Calculations on CaTaNO₂ (P4mm) with SevenNet-0+D3(BJ) (machine-learned potential) (remark: doubtful: it relaxed to a cell whose proportions differ from the given one's by over 8%) yield a formation energy per atom of -2.40 eV/atom.